DFT results

| compound | space group | system | theory | remark | result |
|---|---|---|---|---|---|
| TaS2 | - | sheet, uniaxially strained in-plane by +2.4%, normal to a shortest lattice vector | MACE-MPA-0 (machine-learned potential) | - | E_strained − E_unstrained 4.498 meV/atom; uniaxial stress (tension positive) 1.886 N/m |
| MgSn2O3 | P4mm | - | LDA | doubtful | me* 0.87 m₀ |